Calculated properties

the elementary step CHCCHCHCHCC* + * → CCCHCHCHCC* + H* on Rh(100) was studied in harmonic transition-state theory on rev-vdW-DF2 (remark: this method missed its lab check on barriers), where its log10 of the forward rate constant in s⁻¹ (200 °C) equals 4.7, its log10 of the forward rate constant in s⁻¹ (300 °C) equals 6.2, its log10 of the forward rate constant in s⁻¹ (400 °C) equals 7.3 and its log10 of the backward rate constant in s⁻¹ (300 °C, per site at unit coverages) equals 7.3.
the reaction Ti(N(CH3)2)2Cl2* → Ti(N(CH3)2)Cl2* + N(CH3)2* on Al-terminated Al3Ti(110) precovered with 5.0 C2H5 per nm² (1.4 nm² cell) was studied in harmonic transition-state theory on optB88-vdW//rev-vdW-DF2 (remark: the same calculation in rev-vdW-DF2 missed its lab check on clean surfaces' barriers; the barrier may be too high, as the path starts above the reactants' lowest state; the saddle has no imaginary mode on a rigid slab; the program warned about an electronic state; the layer rearranges into a higher form than its reference, and a lower one may exist; may be too fast, as any rise to the separated fragments isn't counted), where its log10 of the forward rate constant in s⁻¹ (200 °C) equals -15.7, its log10 of the forward rate constant in s⁻¹ (300 °C) equals -11.2, its log10 of the forward rate constant in s⁻¹ (400 °C) equals -8.0 and its log10 of the reaction probability per collision from the gas (300 °C, if the layer doesn't block it) equals -23.1.